Computed values

When Mo substituting for Pt (site 3 of 3) in PtS [P42/m] (1 in 16) is calculated with DFT (r2SCAN), the unit-cell edge length a is 6.457 Å, the c is 6.681 Å, the mean dopant-site bond length (CN = 4) is 2.471 Å and the change in cell volume per atom is 1.205 %. We ran DFT (LDA) on Sr$_{2}$SiGeF$_{2}$ [Cm, no. 8] (remark: doubtful: it includes the strain energy of another functional's geometry) and found that its alloy formation enthalpy from the R-3m parent compounds SrGeF and SrSiF is 4.163 meV per atom. We ran DFT (r2SCAN) on AgAuCu$_{4}$Ga$_{2}$Te$_{8}$ [Imm2, no. 44] and found that its average distance from Ag to its 4 nearest neighbors is 2.710 Å. We ran rVV10 on SbSe$_{11}$Cl$_{6}$ [P1, no. 1] (middle dopant–dopant configuration) and found that its defect–defect interaction energy (negative if attractive) is -0.011 eV. We ran r2SCAN+SOC on neutral antisite Nb on the Zr sublattice (NbZr) (next to 3 C and 3 N) in Zr$_{4}$NbCN$_{4}$ [R-3m, no. 166] (30-atom host supercell, chemical potentials taken from the elemental phases) (remark: doubtful: it includes the strain energy of another functional's geometry) and found that its formation energy E$_{f}$ is 1.17 eV. We ran hybrid DFT (HSE06) on Ti$_{3}$Cu$_{2}$Al$_{4}$ [C2/m, no. 12] (remark: doubtful: it includes the strain energy of another functional's geometry) and found that its formation energy per atom is -0.37 eV atom⁻¹. When a substitutional Mn impurity at the Pd site (MnPd) in Pd$_{2}$In$_{3}$ [P-3m1, no. 164] (1/12 substitution) is calculated with BEEF-vdW, the cell spin magnetic moment is 3.518 μB and the maximum site-projected spin moment is 3.482 μB. We ran r2SCAN+rVV10 on a neutral Nb vacancy in Ta2NbRh2Co7 [P4mm] (48-atom cell, from the pure elements) and found that its formation energy E$_{f}$ is 4.29 eV. When MgNbPt2 [P4/mmm] is calculated with DFT-PBEsol, the C33 is 245.9 GPa, the C44 is 118.9 GPa, the Poisson's ratio (Voigt–Reuss–Hill average) is 0.268, the longitudinal sound speed in the polycrystalline material is 4.760 km/s, the polycrystalline transverse sound velocity is 2.678 km/s and the Debye temperature Θ$_{D}$ from the average sound velocity is 354.9 K. We ran hybrid DFT (HSE06) on a (11-20) slab of CdInPSe [R3m, no. 160] (6.3 Å thick film) and found that its average nearest-neighbor distance is 2.540 Å, its film thickness t from the outermost nuclear positions is 4.623 Å and its smallest interatomic separation is 2.482 Å. When Zn$_{3}$Mo$_{2}$O$_{9}$ [P2$_{1}$/m, no. 11] is calculated with hybrid DFT (HSE06), the calculated largest gap near E$_{F}$ is 4.450 eV and the calculated ε(lowest unoccupied) − ε(highest occupied) is 4.450 eV. When a (100) slab of CsCdAs [P4/nmm, no. 129] (6.9 Å thick film) is calculated with DFT (r2SCAN), the ionization potential (IP) is 3.10 eV. When Fe3InSnPb [Amm2] is calculated with hybrid DFT (HSE06), the calculated band gap is 0.00 eV. When a neutral missing Ge atom (VGe) (next to 3 C) in ordered Ge$_{1.5}$Si$_{2.5}$C$_{3}$ [Cm, no. 8] (calculated in a cell of 42 atoms) is calculated with DFT-PBEsol, the density of electronic states g(E) within roughly 0.4 eV on either side of the Fermi level is 0.174 states/eV per atom. We ran DFT (r2SCAN) on a (101) slab of NbSn$_{2}$ [I4/mcm, no. 140] (10.8 Å thick film) and found that its E$_{vac}$ − E$_{F}$ is 4.38 eV. When a substitutional Sn impurity at the Ga site (SnGa) in LaY$_{2}$Ga$_{6}$ [P-31m, no. 162] (1/18 substitution) is calculated with DFT (r2SCAN), the density of electronic states g(E) within roughly 0.4 eV on either side of the Fermi level is 0.377 states/eV per atom.